Calculated properties

hexagonal TaN in P-6m2, cleavage along a (10-10) plane doped with S at N sites, WC structure type, 2.95 S/nm² = 1 per 4 primitive 2D cells, no net cell charge, interplanar spacing at the cut 1.70 Å, terminations N and Ta on the two faces by r2SCAN+rVV10 on r2SCAN geometries (remark: not checked against measurements; r2SCAN probably overstates the clean faces' magnetism) -> change in unrelaxed cleavage energy per S atom with respect to the pristine crystal -2.81 eV, peak cohesive stress in unrelaxed cleavage, approximated by the stress at r2SCAN's peak-stress opening 59.6 GPa, estimated change in peak cohesive stress (σ_max − σ_max,pure)/σ_max,pure at the r2SCAN peak-traction opening -8.3 %
MoSi2 in I4/mmm, cleavage through a sheet of S on Si sites in the (001) plane, C11b structure, 2.44 S per nm² or 1 per 4 primitive cells of the plane, neutral cell, cut between atomic planes 1.33 Å apart, with Si outermost on both sides by r2SCAN meta-GGA (remark: not checked against measurements) -> change in unrelaxed cleavage energy per S atom with respect to the pristine crystal -2.48 eV, critical cleavage stress σc for rigid separation 30.1 GPa, relative change in maximum cleavage stress compared with the pristine crystal -14.9 %